Calculations on the reaction O-Cu(hfac)* + H2O → O-Cu(OH)* + Hhfac (co-reactant's ligand exchange; following O-H* + Cu(hfac)2 → O-Cu(hfac)* + Hhfac; the grafted Cu is bonded to one O of the surface) on α-cristobalite SiO2(101) with 4.9 single silanols per nm² (1.63 nm² cell) with r²SCAN+rVV10 yield a Cu–O distance for the bond formed in the reaction, in the product of 1.83 angstrom and a H–O distance for the bond formed in the reaction, in the product of 0.97 angstrom.

Calculations on the reaction O-H* + Cu(dmap)2 → O-Cu(dmap)* + Hdmap (first ligand exchange; dmap = 1-dimethylamino-2-propoxo) on hydroxylated monoclinic HfO2(-111) with 2.3×10¹⁴ cm⁻² terminal and 2.3×10¹⁴ cm⁻² bridging OH groups (in-plane supercell area 1.31 nm²) with r²SCAN+rVV10 yield a Cu–O distance for the bond formed in the reaction, in the product of 1.76 angstrom.